Computed values

[PET-MAD-S 1.6 (machine-learned potential)] SnHg2Zn2Te5 (R3m, rhombohedral): Voigt–Reuss–Hill shear modulus = 11.02 GPa, Young's modulus (Voigt–Reuss–Hill average) = 30.10 GPa, C11 = 56.19 GPa, C12 = 27.09 GPa, C13 = 25.54 GPa, C33 = 69.13 GPa